With r2SCAN, we obtain for a-(GeO$_2$)$_{0.612}$(Ta$_2$O$_5$)$_{0.176}$(HfO$_2$)$_{0.212}$ (remark: a learned potential made the glass) an ε$_s$ of 10.6.

Calculations on amorphous Al54Ba25Si16B5 oxide with r2SCAN with HSE06's shift (remark: a learned potential made the glass) yield a calculated optical gap E$_{opt}$ from Tauc extrapolation of 5.91 eV and a refractive index at 633 nm of 1.640.

With r2SCAN, we obtain for a-(SnO$_2$)$_{0.667}$(In$_2$O$_3$)$_{0.133}$(Al$_2$O$_3$)$_{0.079}$(ZnO)$_{0.121}$ (remark: a learned potential made the glass) an ε$_s$ of 14.1.

Calculations on a-(Ta$_2$O$_5$)$_{0.449}$(BaO)$_{0.435}$(SrO)$_{0.116}$ with r2SCAN+rVV10 (remark: a learned potential made the glass) yield a density of 6.818 g/cm³, a modulus of elasticity of 62.4 GPa, a mean cationic coordination number ⟨CN⟩ of 6.38, an average nearest-neighbor bond length of 2.334 Å and an energy of formation from the elements of -3.20 eV per atom.

Calculations on a-(SnO$_2$)$_{0.443}$(ZnO)$_{0.284}$(Al$_2$O$_3$)$_{0.136}$(ZrO$_2$)$_{0.136}$ with r2SCAN with HSE06's shift (remark: a learned potential made the glass) yield a refractive index at 633 nm of 1.973.

Calculations on a-Al$_{0.82}$Si$_{0.18}$O$_{1.06}$N$_{0.353}$ with r2SCAN with HSE06's shift (remark: a learned potential made the glass) yield a calculated optical gap E$_{opt}$ from Tauc extrapolation of 4.95 eV and a refractive index at 633 nm of 1.772.

Calculations on a-(SiO$_2$)$_{0.84}$(BaO)$_{0.16}$ with r2SCAN (remark: a learned potential made the glass) yield an ε$_s$ of 5.79.

Calculations on Fe$_{75}$Ni$_5$B$_{20}$ amorphous alloy (at.%) with r2SCAN (remark: a learned potential made the glass) yield a density of 7.405 g/cm³, an average number of nearest neighbors per atom of 12.1, an average nearest-neighbor bond length of 2.467 Å and an energy of formation from the elements of 0.0214 eV per atom.

Calculations on a-(HfO$_2$)$_{0.627}$(SiO$_2$)$_{0.292}$(Al$_2$O$_3$)$_{0.081}$ with r2SCAN (remark: a learned potential made the glass) yield an ε$_s$ of 11.5.

With r2SCAN with HSE06's shift, we obtain for a-(SiO$_2$)$_{0.623}$(MgO)$_{0.284}$(B$_2$O$_3$)$_{0.093}$ (remark: a learned potential made the glass) a calculated optical gap E$_{opt}$ from Tauc extrapolation of 6.56 eV and a refractive index at 633 nm of 1.530.

With r2SCAN, we obtain for a-(Ta$_2$O$_5$)$_{0.667}$(HfO$_2$)$_{0.333}$ (remark: a learned potential made the glass) an ε$_s$ of 16.9.

Calculations on a-(TiO$_2$)$_{0.79}$(HfO$_2$)$_{0.21}$ with r2SCAN with HSE06's shift (remark: a learned potential made the glass) yield a calculated optical gap E$_{opt}$ from Tauc extrapolation of 4.09 eV and a refractive index at 633 nm of 2.366.

With r2SCAN with HSE06's shift, we obtain for a-(La$_2$O$_3$)$_{0.25}$(SrO)$_{0.437}$(ZrO$_2$)$_{0.212}$(HfO$_2$)$_{0.1}$ (remark: a learned potential made the glass) a calculated optical gap E$_{opt}$ from Tauc extrapolation of 4.92 eV and a refractive index at 633 nm of 1.989.

With r2SCAN with HSE06's shift, we obtain for amorphous In70Mg30 oxide (remark: a learned potential made the glass) a refractive index at 633 nm of 2.046.

With r2SCAN+rVV10, we obtain for a-Sb$_{27}$Te$_{34}$Se$_{39}$ (at.%) (remark: a learned potential made the glass) a density of 5.487 g/cm³, a modulus of elasticity of 20.1 GPa, an average nearest-neighbor bond length of 2.719 Å and an energy of formation from the elements of -0.0694 eV per atom.

With r2SCAN+D3, we obtain for a-As$_{19}$Te$_{52.6}$Se$_{28.4}$ (at.%) (remark: a learned potential made the glass) a form. energy of 0.0682 eV per atom.